According to PBEsol, Pb2CdSSe2 (Imm2) (remark: without LO-TO splitting) has a highest zone-center phonon frequency of 190 cm-1.

At the PBEsol level, MnFe3Co (Imm2) (remark: doubtful; without LO-TO splitting) shows a highest zone-center phonon frequency of 268 cm-1.

At the PBEsol level, Sc4AsTe4 (C2/m) (remark: without LO-TO splitting) shows a highest zone-center phonon frequency of 251 cm-1.

According to SevenNet-l3i5+D3(BJ) (machine-learned potential), Rb2ReI6 (Fm-3m) (remark: not the ground state; without LO-TO splitting) has a highest zone-center phonon frequency of 156 cm-1.

At the PET-OMAD-S (machine-learned potential) level, ZnHfN2 (R-3m) (remark: without LO-TO splitting) shows a highest zone-center phonon frequency of 817 cm-1.

According to PBEsol, HfNb2CN2 (I4mm) (remark: without LO-TO splitting) has a highest zone-center phonon frequency of 675 cm-1.

According to PBEsol, Hf3Fe2In (P4/mmm) (remark: without LO-TO splitting) has a highest zone-center phonon frequency of 241 cm-1.

According to PET-OMat-S (machine-learned potential), Fe2Pd3Ni (C2/m) (remark: without LO-TO splitting) has a highest zone-center phonon frequency of 251 cm-1.

At the PBEsol level, CoCu3In6 (P3m1) (remark: without LO-TO splitting) shows a highest zone-center phonon frequency of 223 cm-1.

At the PET-OMat-S (machine-learned potential) level, Sc3Zr (P4/mmm) (remark: without LO-TO splitting) shows a highest zone-center phonon frequency of 179 cm-1.

According to PBEsol, CrTi2ZrN4 (R3m) (remark: without LO-TO splitting) has a highest zone-center phonon frequency of 601 cm-1.

According to rVV10, GeSeTe (Pmm2) (remark: without LO-TO splitting) has a highest zone-center phonon frequency of 267 cm-1.

At the PBEsol level, BaAu3Bi3 (P63/m) (remark: without LO-TO splitting) shows a highest zone-center phonon frequency of 113 cm-1.

According to MEAM (force field), Fe2Al (I4/mmm) (remark: without LO-TO splitting) has a highest zone-center phonon frequency of 359 cm-1.

According to SevenNet-l3i5 (machine-learned potential), Ti3TaRu2 (P4/mmm) (remark: without LO-TO splitting) has a highest zone-center phonon frequency of 303 cm-1.

At the PBEsol level, La2NiAl4Ge2 (I4/mmm) (remark: without LO-TO splitting) shows a highest zone-center phonon frequency of 395 cm-1.